With a hydrogen-like model (on r2SCAN's band mass), we obtain for Al on Mg's site in Mg4ZnO5 [C2/m] (remark: a hydrogen-like estimate) a HSE06 aluminum donor ionization energy of 0.04 eV and a deepest defect transition level measured from the nearer of the VBM and CBM (HSE06) of 0.04 eV.